First-principles data

compound & symmetry & case & theory & remark & result \\
\hline
Mg2Hg2S3Se & R3m, No. 160 & - & r2SCAN & without LO-TO splitting & highest zone-center phonon frequency 362 cm-1 \\
SnCd4Se5 & I-4, No. 82 & (001)-plane biaxial strain: +3% & r2SCAN & without LO-TO splitting & highest zone-center phonon frequency 176 cm-1 \\
Cs4TlCl5 & I4, No. 79 & +1.2% uniaxial deformation along [100] & r2SCAN & - & energy relative to the unstrained cell 0.348 meV/atom; uniaxial stress, positive in tension 0.228 GPa \\
NaMoIn2F6 & Fm-3m, No. 225 & - & r2SCAN+rVV10 & - & volume 15.5 Å³/atom \\